Hg4SeTe2S in Pm, Pm atomic arrangement with 46% mixed pairs by PBE+D3 → volume 31.5 Å³ per atom
GeSnO2 in P4mm by GGA-PBEsol → volume 15.4 Å³ per atom
Bi8Se3P in P3m1 by DFT-LDA → volume 29.0 Å³ per atom
PbNbO3 in Pm-3m by MACE-MPA-0 (machine-learned potential) → volume 14.0 Å³ per atom